{"compound": "In3I2Br", "space_group": "P-6m2", "method": "PBE", "remark": "doubtful", "mean clamped-ion dielectric constant": 6.218}
{"compound": "In3GaS4", "space_group": "P3m1", "method": "PBE+D3(BJ)", "remark": "doubtful", "mean clamped-ion dielectric constant": 7.113, "long-wavelength index of refraction (isotropic average)": 2.667}